First-principles data

compound & symmetry & functional & result \\
\hline
Li$_{2}$IBr & P3m1, no. 156 & HSE06 & computed minimum direct band gap 5.12 eV; density ρ 3.17 g/cm3; energy above the lowest-energy combination of other phases 12 meV atom⁻¹ \\
BaFeH$_{8}$ & P$\bar{4}$, no. 81 & r²SCAN & magnetization M 0.0 μB/atom \\